Computed values

formula; space group; system; functional; remark; result
β-Si3N4(0001) with 6.0 OH and 6.0 NH per nm², carrying the product of O-H* + MoO2(acac)2 → O-MoO2(acac)* + Hacac; -; reaction MoO2(acac)* + H2 → MoHO(OH)(acac)*, surface cell area 1.50 nm², p = 10 Pa; transition-state theory on r2SCAN+rVV10; "not checked against measurements; the product can fall back, so it assumes a further step that takes 1 s; the slab has a lower form; with estimated vibrations"; "lg(r_net / s⁻¹) per site, competing pathways excluded, T = 150 °C -17.3; lg(r_net / s⁻¹) per site, competing pathways excluded, T = 250 °C -16.2; lg(r_net / s⁻¹) per site, competing pathways excluded, T = 350 °C -15.5; lg(r_net / s⁻¹) per site, competing pathways excluded, T = 450 °C -14.9"
near-interfacial V_O in an amorphous Al2O3/InGaZnO4 bilayer, both layers amorphous; -; 2.5 Å into the amorphous InGaZnO4 from interface 2, total charge +2, reaction: H in the O vacancy + H on a nearby anion → the vacancy + H2; DFT-r2SCAN; "one path at one site in one model; an end point may not be fully relaxed; the reactants have a lower arrangement; not checked against measurements"; "forward barrier height 0.97 eV; reaction energy, ΔE 0.15 eV"
bare Si(100), with buckled dimers (p(2×2)); -; reaction InMe3 → InMe2* + Me* (dissociative adsorption), 1.18 nm² cell; r2SCAN+rVV10; its k-points omit Γ, so the gap may be too wide; "slab HOMO energy vs. vacuum before reaction -5.35 eV; vacuum-aligned lowest empty level of the slab before the surface reaction -4.90 eV"
dissociation of adsorbed BH2OC(CH3)(CHC(CH3)(O)) into adsorbed BHOC(CH3)(CHC(CH3)(O)) and an adsorbed H atom on the (111) surface of Ni; -; -; harmonic transition-state theory on RPBE//rev-vdW-DF2; the reactant is unbound in this method, so this means little; "decadic logarithm of the forward rate coefficient in s⁻¹ at 200 °C 13.0; decadic logarithm of the forward rate coefficient in s⁻¹ at 300 °C 13.1; decadic logarithm of the forward rate coefficient in s⁻¹ at 400 °C 13.1"
an O vacancy in amorphous InGaZnO4; -; 168-atom sample no. 8; HISS; "a learned potential made the glass; not checked against measurements; corrected for the glass's own relaxation"; E_C − ε(+2/0) with each charge state at its lowest-energy site 0.24 eV
2-atom molybdenum nucleus on the clean GaN(10-10) surface; -; most stable structure located, not reacted with the substrate; DFT-PBEsol; the same calculation in r2SCAN+rVV10 missed its lab check; "energy per atom to break the cluster up completely into isolated adatoms on the surface 1.21 eV; E_(N−1) + E_1 − E_N (adsorbed clusters and isolated adatom) 2.42 eV; formation energy per atom relative to the bulk metal 2.57 eV; average energy per atom needed to remove all atoms of the cluster from the surface to vacuum as free atoms 4.55 eV"
zinc-blende InAs; F-43m; Ti on In's site, charge +1; DFT-PBEsol; the host's gap nearly or wholly closes in this functional; Ti self-force constant (same in all directions) 10.9 eV/Å²
(111)-oriented CoSi2 with a bare surface ending in the atomic planes Si, Co, Si; -; C atom (bonded to H and 2 C, and to Si and Co of the surface) of intact adsorbed MgCp2, adsorption density 0.91 nm⁻²; r2SCAN ΔSCF on r2SCAN+rVV10 geometries; "its lab check passed, but had no case like this; partly dissociated, with a bond stretched by over 18%"; binding energy of the C 1s photoemission line (zero at the Fermi level, calibrated using one measured line) 284.54 eV